Computed values

Within r²SCAN+U, RbCrMoF6 (C2/c) is found to have a shortest Cr–F distance of 2.01 Å, a shortest Mo–F distance of 2.03 Å and a shortest Rb–F distance of 2.77 Å. Within DFT (r2SCAN), Y2FeCo3Si4 (P-4m2) is found to have an electronic density of states at the Fermi level N(E_F) of 0.44 per eV per atom. Within DFT (r2SCAN), BaCaRh2N2 (P-4m2) is found to have a ratio of absorption cross-section to particle volume for a small sphere suspended in water at wavelengths of 400 to 700 nm of 28 μm²/μm³ and a ratio of absorption cross-section to particle volume for a small sphere suspended in water at wavelengths of 700 to 1350 nm of 6.6 μm²/μm³. terbium metaborate (C2/c) was studied in DFT (r2SCAN), where its shortest B–O distance equals 1.33 Å and its shortest Tb–O distance equals 2.30 Å. Ta3VC2As2 (P3m1) was studied in DFT (r2SCAN), where its interband part of Im ε(ω) at a photon energy of 3 eV equals 15 and its interband part of Im ε(ω) at a photon energy of 5 eV equals 12. Within DFT (r2SCAN), Sc3RhZn2 (Cmmm) is found to have an elastic constant C44 of 66.1 GPa, an elastic constant C55 of 69.8 GPa and an elastic constant C66 of 35.1 GPa. Within r²SCAN+rVV10, C16H13Cl2P (P-1) is found to have an effective mass of conduction electrons along a direction inclined 19° to the reciprocal lattice vector a* of 1.8 m₀, a m_e* at 21° from b of 4.2 m₀ and an effective electron mass at 3° to the c direction of 13 m₀. Within DFT (r2SCAN), La4RhPt (C2/c) is found to have a PDOS(E_F) of lanthanum 5d orbitals per eV per atom of La of 1.10, a PDOS(E_F) of lanthanum 4f orbitals per eV per atom of La of 0.10, a PDOS(E_F) of rhodium 4d orbitals per eV per atom of Rh of 0.18 and a PDOS(E_F) of platinum 5d orbitals per eV per atom of Pt of 0.098.